- Li3B2C6 (P6/mmm): DFT-r2SCAN calculated density 2.25 g/cc, ΔE vs. competing phases 14 meV per atom, cohesive energy (E_coh) 5.96 eV per atom, DOS(E_F) 0.10 per eV per atom
- TiAlGe (Cmcm): DFT-r2SCAN calculated density 5.20 g/cc, ΔE vs. competing phases 46 meV per atom, cohesive energy (E_coh) 4.50 eV per atom, DOS(E_F) 0.40 per eV per atom
- O1 S3 Zr2 (P2_1/m): r2SCAN+rVV10 calculated density 4.00 g/cc, ΔE vs. competing phases 59 meV per atom, cohesive energy (E_coh) 6.27 eV per atom
- Ga3 O8 Rh1 Zn2 (R-3m): DFT-r2SCAN calculated density 6.45 g/cc, ΔE vs. competing phases -11 meV per atom, cohesive energy (E_coh) 4.64 eV per atom
- O8 P1 V1 Y2 (I-4m2): DFT-r2SCAN calculated density 4.23 g/cc, ΔE vs. competing phases 7 meV per atom, cohesive energy (E_coh) 6.53 eV per atom
- Po2 Te1 (P-3m1): DFT-r2SCAN calculated density 8.48 g/cc, ΔE vs. competing phases 30 meV per atom, cohesive energy (E_coh) 2.19 eV per atom, DOS(E_F) 0.43 per eV per atom
- Br4 Sb1 Sc4 Se1 (P2/m): DFT-r2SCAN calculated density 4.40 g/cc, ΔE vs. competing phases 20 meV per atom, cohesive energy (E_coh) 4.31 eV per atom, DOS(E_F) 0.49 per eV per atom
- Au2 Pd7 Y3 (Cmmm): DFT-r2SCAN calculated density 11.08 g/cc, ΔE vs. competing phases 9 meV per atom, cohesive energy (E_coh) 4.88 eV per atom, DOS(E_F) 0.14 per eV per atom
- Br6 Na3 Y1 (P2_1/c): DFT-r2SCAN calculated density 3.58 g/cc, ΔE vs. competing phases 11 meV per atom, cohesive energy (E_coh) 3.47 eV per atom
- Gd1 Ir3 O6 (C2/m): DFT-r2SCAN calculated density 10.68 g/cc, ΔE vs. competing phases 235 meV per atom, cohesive energy (E_coh) 5.60 eV per atom
- As2 Ca1 Rh2 (I4/mmm): revTPSS calculated density 7.46 g/cc, DOS(E_F) 0.72 per eV per atom
- I1 Se4 Sn1 Tl3 Zr1 (P2_1): r2SCAN+rVV10 calculated density 6.89 g/cc, ΔE vs. competing phases 34 meV per atom, cohesive energy (E_coh) 3.71 eV per atom
- rutile-type BeF2 (P4_2/mnm): DFT-r2SCAN calculated density 3.46 g/cc, cohesive energy (E_coh) 5.09 eV per atom [experiment: BeF2 (amorphous, vitreous): density = 2 g/cm³; BeF2 (phase not stated): cohesive energy = 1502 kJ/mol (atomization energy of the solid, per formula unit)]
- Sb1 Sc1 Te1 Zr1 (Pmma): r2SCAN+rVV10 calculated density 6.34 g/cc, ΔE vs. competing phases 88 meV per atom, cohesive energy (E_coh) 4.94 eV per atom, DOS(E_F) 0.67 per eV per atom
- Al1 As3 Na1 Sb1 (Pnma): r2SCAN+rVV10 calculated density 4.47 g/cc, ΔE vs. competing phases 16 meV per atom, cohesive energy (E_coh) 3.18 eV per atom
- Cd1 Pb1 S4 Si1 (Fdd2): r2SCAN+rVV10 calculated density 4.78 g/cc, ΔE vs. competing phases 2 meV per atom, cohesive energy (E_coh) 3.85 eV per atom
- Ca1 N4 Re2 (Pnnm): DFT-r2SCAN calculated density 9.32 g/cc, ΔE vs. competing phases -121 meV per atom, cohesive energy (E_coh) 5.83 eV per atom
- Ca7 N16 Ti8 Zr1 (P4mm): DFT-r2SCAN calculated density 3.84 g/cc, ΔE vs. competing phases 93 meV per atom, cohesive energy (E_coh) 5.80 eV per atom, DOS(E_F) 0.36 per eV per atom
- ZnGeN2 (Pna21): DFT-r2SCAN calculated density 6.08 g/cc, ΔE vs. competing phases 13 meV per atom, cohesive energy (E_coh) 4.06 eV per atom
- Al2 Na2 Zn15 (R-3m): DFT-PBEsol calculated density 6.01 g/cc, DOS(E_F) 0.31 per eV per atom
- Al4 Ge1 Si1 Te2 (I-4): r2SCAN+rVV10 calculated density 3.65 g/cc, cohesive energy (E_coh) 3.82 eV per atom
- Al3 Lu3 O12 Sc2 (Ia-3d): DFT-r2SCAN calculated density 6.47 g/cc, ΔE vs. competing phases 8 meV per atom, cohesive energy (E_coh) 6.97 eV per atom
- Ga2 Ge2 Hg1 Se2 Si4 (P-3m1): r2SCAN+rVV10 calculated density 4.86 g/cc, ΔE vs. competing phases 39 meV per atom, cohesive energy (E_coh) 3.81 eV per atom
- Bi3 Te1 (P-3m1): r2SCAN+rVV10 calculated density 9.17 g/cc, ΔE vs. competing phases 80 meV per atom, cohesive energy (E_coh) 2.57 eV per atom, DOS(E_F) 0.55 per eV per atom
- F1 N1 O5 S1 (R3m): rev-vdW-DF2 calculated density 2.11 g/cc, ΔE vs. competing phases 27 meV per atom
- L12 Pd3Pt: DFT-r2SCAN calculated density 14.22 g/cc, ΔE vs. competing phases 4 meV per atom, cohesive energy (E_coh) 4.52 eV per atom, DOS(E_F) 1.35 per eV per atom
- C4 N1 Nb5 (P3m1): DFT-r2SCAN calculated density 7.84 g/cc, cohesive energy (E_coh) 7.45 eV per atom, DOS(E_F) 0.344 per eV per atom
- wurtzite MgS: DFT-r2SCAN calculated density 2.06 g/cc, ΔE vs. competing phases 23 meV per atom, cohesive energy (E_coh) 3.99 eV per atom [experiment: MgS (Fm-3m): density = 2.68 g/cm³ (pycnometry), cohesive energy = 739 kJ/mol, or 3.83 eV per atom (heats of formation)]
- Al1 Co4 Cu5 O10 (R-3m): r2SCAN+U calculated density 6.23 g/cc, ΔE vs. competing phases 0 meV per atom
- N2 Ti3 (P-3m1): DFT-r2SCAN calculated density 5.06 g/cc, ΔE vs. competing phases 86 meV per atom, cohesive energy (E_coh) 6.32 eV per atom, DOS(E_F) 0.67 per eV per atom
- B4 Re2 Sc1 (Immm): DFT-r2SCAN calculated density 11.09 g/cc, ΔE vs. competing phases 85 meV per atom, cohesive energy (E_coh) 6.80 eV per atom, DOS(E_F) 0.40 per eV per atom
- 1T-NbTe2 (P-3m1): vdW-DF-cx calculated density 7.51 g/cc, ΔE vs. competing phases 44 meV per atom, DOS(E_F) 0.71 per eV per atom [experiment: NbTe2 (hexagonal): density = 7.6 g/cm³ (298 K)]